Simulation summary

vdW-DF-cx run on TiMo₂Si₂C₅ (R3m, rhombohedral), Ta incorporated on the Ti sublattice (Ta_Ti), sublattice concentration 1/4 (remark: doubtful: it includes the strain energy of another functional's geometry) finished: substitution energy = 0.41 eV
MACE-MPA-0 (machine-learned potential) run on cubic Hf₃N₄, Te incorporated on the Hf sublattice (Te_Hf), sublattice concentration 1/24 finished: substitution energy = 8.14 eV
PBEsol run on ordered Ta₂.₅Nb₁.₅CN (P3m1, trigonal), Hf incorporated on the Nb sublattice (Hf_Nb) (site 1 of 3), sublattice concentration 1/12 finished: substitution energy = -0.27 eV
r²SCAN+rVV10 run on Sr2CoZnO2Se2 (Cm), F substituting for O (next to 1 Zn), 1 in 8 finished: substitution energy = -0.47 eV
SevenNet-l3i5 (machine-learned potential) run on A15 Nb₃Ge, Ta incorporated on the Ge sublattice (Ta_Ge), sublattice concentration 1/8 finished: substitution energy = 1.19 eV
PET-OMAD-S (machine-learned potential) run on Au₄InBiSb₂ (I4/mmm, tetragonal), Ag incorporated on the Bi sublattice (Ag_Bi), sublattice concentration 1/4 finished: substitution energy = 0.41 eV
WC run on CaSnO₃ (R-3, rhombohedral), Y incorporated on the Ca sublattice (Y_Ca), sublattice concentration 1/8 (remark: doubtful: it includes the strain energy of another functional's geometry) finished: substitution energy = -0.36 eV
r²SCAN run on kesterite AgCuZnSnSe₄, Bi incorporated on the Sn sublattice (Bi_Sn), sublattice concentration 1/4 finished: substitution energy = 0.95 eV
BEEF-vdW run on Sr₂CuO₃ (Immm, orthorhombic), Sb incorporated on the Cu sublattice (Sb_Cu), sublattice concentration 1/5 (remark: doubtful: it includes the strain energy of another functional's geometry) finished: substitution energy = -0.12 eV
HSE06 run on Pt2Si (P31m), Fe substituting for Si (9-fold site), 1 in 9 finished: substitution energy = 1.96 eV
r²SCAN+SOC run on Ag3Cu (P4/nmm), Zn substituting for Ag (site 3 of 3), 1 in 24 (remark: doubtful: it includes the strain energy of another functional's geometry) finished: substitution energy = -0.23 eV
r²SCAN+D4 run on Cd3Hg4Te7 (Cm), Ag substituting for Hg (site 2 of 4), 1 in 8 finished: substitution energy = 0.57 eV
SevenNet-l3i5 (machine-learned potential) run on chalcopyrite ZnSnAs2 (I-42d), Co substituting for Zn, 1 in 10 finished: substitution energy = 0.68 eV
rVV10 run on Ta₃RuSe₈ (Cm, monoclinic), Sb incorporated on the Se sublattice (Sb_Se) (site 3 of 4), sublattice concentration 1/16 (remark: doubtful: it relaxed to a cell whose proportions differ from the given one's by over 8%) finished: substitution energy = 2.09 eV
r²SCAN+rVV10 run on pilsenite (Bi₄Te₃), Sn incorporated on the Bi sublattice (Sn_Bi) (6-fold site), sublattice concentration 1/16 finished: substitution energy = -0.11 eV
MACE-MPA-0 (machine-learned potential) run on K₃N (P6₃/mcm, hexagonal), O incorporated on the N sublattice (O_N), sublattice concentration 1/6 finished: substitution energy = -4.89 eV
r²SCAN run on V₂Rh₉Al (P4/mmm, tetragonal), Zn incorporated on the Al sublattice (Zn_Al), sublattice concentration 1/4 finished: substitution energy = 1.38 eV
r²SCAN+SOC run on ordered Mg₀.₆Zn₀.₄ (C2/m, monoclinic), Cd incorporated on the Zn sublattice (Cd_Zn), sublattice concentration 1/12 (remark: doubtful: it includes the strain energy of another functional's geometry) finished: substitution energy = 0.11 eV
r²SCAN+rVV10 run on Ba₃Si₂As₄ (C2/c, monoclinic), P incorporated on the As sublattice (P_As) (next to 2 Si), sublattice concentration 1/16 (remark: doubtful: it includes the strain energy of another functional's geometry) finished: substitution energy = -0.04 eV
PBEsol run on PtCuTe₄ (P2/m, monoclinic), Co incorporated on the Cu sublattice (Co_Cu), sublattice concentration 1/8 finished: substitution energy = -0.57 eV
PET-OMAD-S (machine-learned potential) run on Cu₂HgGeSe₂Te₂ (C2, monoclinic), In incorporated on the Hg sublattice (In_Hg), sublattice concentration 1/4 finished: substitution energy = -0.22 eV
PBEsol run on GeSi₆C (Amm2, orthorhombic), P incorporated on the Si sublattice (P_Si) (next to 1 C), sublattice concentration 1/24 finished: substitution energy = 0.18 eV
r²SCAN run on La₂PtGe₃ (Pmm2, orthorhombic), Lu incorporated on the La sublattice (Lu_La) (next to 10 Ge and 2 Pt), sublattice concentration 1/8 finished: substitution energy = 0.92 eV
HSE06 run on Ag₂CuPTe₄ (I-4, tetragonal), Cd incorporated on the Ag sublattice (Cd_Ag) (site 2 of 2), sublattice concentration 1/8 (remark: doubtful: it includes the strain energy of another functional's geometry) finished: substitution energy = 0.05 eV